## AlAsInN (Pmm2, orthorhombic)
DFT-PBE results
minimum optical phonon frequency ω_min at the Γ point (imaginary modes negative): 108.9 1/cm

## CePd2Si2 (I4/mmm), -0.8% biaxial strain in the (001) plane
PW91 results
remark: doubtful: it includes the strain energy of another functional's geometry
E_strain: 5.810 meV per atom

## ordered In₀.₅Al₀.₅Sb (Pmm2, orthorhombic)
PET-MAD-S 1.6 (machine-learned potential) results
ΔHf: 0.06 eV per atom

## NaCl-type AgI
revPBE+D3(BJ) results
reciprocal of the direction-averaged inverse hole effective mass: 0.393 mₑ

## AlAs₆BIn₄ (C222, orthorhombic)
PET-OMAD-S (machine-learned potential) results
atomic volume: 24.4 Å³ per atom

## AlN₆Sc₅ (P2/m, monoclinic)
SevenNet-l3i5+D3(BJ) (machine-learned potential) results
minimum optical phonon frequency ω_min at the Γ point (imaginary modes negative): 138.5 1/cm

## Ge₃O₆Ti (P4/mmm, tetragonal)
SevenNet-l3i5 (machine-learned potential) results
ΔHf: -1.51 eV per atom

## P₂Pd (C2/c, monoclinic)
DFT-PBE results
effective mass of electrons: 0.17 mₑ